Calculated properties

Fm-3m MgO (100) deposited on P42/mnm TiO2 (100)
functional: r2SCAN+rVV10
remark: this method missed its lab check
barrier height for electrons going from TiO2 to MgO: 3.23 eV

Si (111) with a Zr2Si overlayer, with B segregation
functional: r²SCAN
interfacial energy γ: 0.76 J m-2

Pnma GeSe(001) on F-43m BN(110)
functional: r2SCAN+rVV10 with HSE06 band edges
barrier height for holes going from GeSe to BN: 2.44 eV
barrier height for electrons going from BN to GeSe: -2.02 eV

Pm-3m RuAl (100) grown on Pnma Mg2SiO4 (100)
functional: r2SCAN+rVV10
remark: this method failed a lab check: work of separation
ideal work of separation: 1.77 J m-2

Ba0.6Si0.4O1.4/Ge7Sn heterojunction
functional: dielectric-dependent PBE0
remark: a learned potential made the glass; this method failed its lab check
theoretical insulator bandgap Eg: 6.279 eV

Hf0.6Ga0.4O1.1N0.47/InAs heterojunction
functional: dielectric-dependent PBE0
remark: a learned potential made the glass; this method failed its lab check
theoretical insulator bandgap Eg: 4.316 eV

I4/mmm Gd2BiO2 (101) grown on R-3c TeO3 (11-20)
functional: r2SCAN+rVV10
d_min (film–substrate): 2.05 angstrom
interface dipole: -4.44 eV

HfSSe/CdI2 heterobilayer
functional: r2SCAN+rVV10 with HSE06 band edges
remark: this method failed a lab check: barrier for holes
barrier height for holes going from CdI2 to HfSSe: -0.481 eV